First-principles data

Si3C2Ge (C2)
functional: DFT-PBE
minimum distance between any two atoms: 1.937 Å

YGaAlN3 (100) surface (P21), 10.2 Å film
functional: SevenNet-0 (machine-learned potential)
surface formation energy: 1.43 J m⁻²

Li9PN2 (R-3m)
functional: DFT (LDA)
direction-averaged hole mass mh (harmonic mean): 1.095 m₀

InGaAl4N6 (Cm)
functional: revPBE+D3(BJ)
remark: doubtful: it includes the strain energy of another functional's geometry
formation energy: -0.94 eV atom⁻¹

BiSb3Te6 (Pm), nanosheet, 2 layers
functional: MACE-MPA-0+D3(BJ) (machine-learned potential)
cleavage energy Ecl: 0.50 J m⁻²

CdZnTe2 (P1), point defect Sb_Zn (site 2 of 2), 1 in 8
functional: DFT-PBE
computed occupied-unoccupied gap: 0.143 eV

antifluorite Rb2Se (111) surface, 13.8 Å film
functional: r2SCAN+rVV10
CBM depth below vacuum: 1.06 eV

BiSbSeTe2, neutral Bi-on-Se antisite in a sheet, 20-atom cell, from the pure elements
functional: DFT (LDA)
remark: doubtful: it includes the strain energy of another functional's geometry
formation energy: 1.77 eV

Cd3Hg3S3TeSe2 (P31m), (10-10) surface, 12.8 Å film
functional: DFT-PBE
CBM depth below vacuum: 4.68 eV

InAlP2 (Pmc21)
functional: DFT (LDA)
computed band gap: 1.36 eV
experiment: Al0.5In0.5P (alloy, F-43m): smallest direct gap 2.61 eV (film, 6e+17 carriers per cm³, p-type cladding layer in laser structure, photoreflectance)

In3AlN4 (Pm), point defect Al_In^{×} (site 2 of 3), 32-atom cell, from the pure elements
functional: DFT-r2SCAN
formation energy: -3.19 eV

Nb3S4 (P63/m), point defect v_S^{×} (6-fold site), 28-atom cell
functional: DFT-PBE
mean radial displacement of the defect's first coordination shell (positive outward): 0.012 Å
maximum atomic displacement in the host lattice: 0.059 Å

ZrSiC2 (P63mc), (10-10) surface, 14.3 Å film
functional: DFT-PBE
CBM depth below vacuum: 2.99 eV

YSc2In2N5 (Immm), (010) surface, 9.3 Å film
functional: DFT-PBEsol
ionization potential (IP): 3.90 eV

AlInB6N4P4 (Pm)
functional: r2SCAN+D3(BJ)
crystallographic density Dx: 3.022 g/cm³
average nearest-neighbor distance ⟨dNN⟩: 1.710 Å
cell length a: 5.416 Å
cell parameter along the b axis: 3.026 Å
c lattice constant: 13.06 Å
angle between the a and c axes of the conventional cell: 97.27 deg

ZrTi3Si8 (Amm2), point defect Zr_Ti^{×} (site 1 of 2), 36-atom cell, from the pure elements
functional: DFT-PBE
formation energy: -0.22 eV

Na2Pt4Se3S3 (Cm)
functional: MACE-MPA-0 (machine-learned potential)
bulk modulus B0: 33 GPa

Ta3MoW2N6 (P3)
functional: rVV10
remark: doubtful: it includes the strain energy of another functional's geometry
formation energy: -0.68 eV atom⁻¹

LiNiOS (R3m), (11-20) surface, 4.6 Å film
functional: PET-OMat-S (machine-learned potential)
surface formation energy: 0.86 J m⁻²

Pt2Bi3Sb (0001) surface (R-3), 4.0 Å film
functional: PET-OMat-S (machine-learned potential)
surface formation energy: 0.34 J m⁻²

WN (10-10) surface (P63mc), 10.0 Å film
functional: DFT-PBEsol
work function φ: 4.90 eV
experiment: WN (phase not stated): work function 5 eV

Ti5AlI2 (I4/mmm), nanosheet, 1 layer
functional: DFT (LDA)
density of states within about 0.2 eV of the Fermi energy: 1.020 states/eV per atom

wurtzite AlN, point defect v_N^{×}, under +1% of biaxial strain in the (0001) plane, 36-atom cell
functional: DFT-PBEsol
net spin magnetisation per cell: 1 μB
largest local magnetic moment (spin contribution): 0.025 μB

TaNb2N3 (R32)
functional: DFT-r2SCAN
formation energy: -1.34 eV atom⁻¹

NaCuAs (P63/mmc), Zr substituting for Na, 1 in 8
functional: DFT-r2SCAN
remark: doubtful
ΔE_sub: -2.08 eV

InAl2AsBi2 (010) surface (Cm), 6.7 Å film
functional: DFT-r2SCAN
average nearest-neighbor distance ⟨dNN⟩: 2.590 Å
film thickness (nucleus to nucleus): 5.238 Å
minimum distance between any two atoms: 2.422 Å

Al3AsSb2 (Imm2)
functional: HSE06@PBE
computed largest eigenvalue gap in the neighborhood of the Fermi level: 1.562 eV
computed occupied-unoccupied gap: 1.562 eV

thortveitite-type In2Si2O7 (110) surface, 5.2 Å film
functional: DFT-PBEsol
CBM depth below vacuum: 5.24 eV

MgTe (Fm-3m), (001) surface, 17.9 Å film
functional: DFT-r2SCAN
CBM depth below vacuum: 4.05 eV

InGaAlAs3 (Imm2), (010) surface, 8.2 Å film
functional: PBEsol+D3
CBM depth below vacuum: 4.10 eV

HfSiO4 (010) surface (Cmmm), 13.0 Å film
functional: DFT (LDA)
CBM depth below vacuum: 6.15 eV

ZnTa2O6 (001) surface (C2), 11.7 Å film
functional: DFT-PBE
computed band gap: 3.90 eV
experiment: bulk ZnTa2O6 (Pbcn): band gap 4.36 eV